Calculated properties

freestanding (011)-oriented antipolar Pbca ZrO2 thin film with a thickness of 8 cation layers, indexed with a = 10.1 Å, b = 5.3 Å, c = 5.1 Å, coverage of 6 H2O per 74 Å² on each surface by one-shot HSE06 on r2SCAN+rVV10 orbitals and geometries (remark: the same calculation in r2SCAN+rVV10 missed its lab check) → γ_surf (mean of both faces, relative to the crystal and free H2O at 0 K) -0.07 J m⁻²
freestanding (211)-oriented antipolar Pbca HfO2 thin film with a thickness of 2 cation layers, hkl relative to a 10.0 Å × 5.2 Å × 5.0 Å cell, unpassivated by r2SCAN on r2SCAN+rVV10 geometries (remark: not checked against measurements; it may have no barrier to the lower form; only metastable) → γ_surf (mean of both faces) 1.38 J m⁻², ΔE vs. bulk monoclinic (P21/c) 1003.9 meV per cation, absolute difference in E_vac between the top and bottom surfaces 0.00 eV
a free-standing (111) film of 5 cation layers cut from non-polar orthorhombic (Pbcn) Hf0.5Zr0.5O2, indexed on a 4.9 × 5.7 × 5.2 Å cell, Hf and Zr in alternate planes, with 2 × (O replaced by 2 F) on each face per 48 Å² cell by PBEsol on r2SCAN+rVV10 geometries (remark: not checked against measurements) → γ_surf (mean of both faces, relative to the crystal and free HF and H2O at 0 K) -0.22 J m⁻², energy measured from bulk monoclinic (P21/c) and reservoirs of free HF and H2O at 0 K 80.6 meV per cation, relative energy of the parent bulk polymorph, referenced to bulk monoclinic P21/c 146.2 meV per cation, absolute difference in E_vac between the top and bottom surfaces 0.06 eV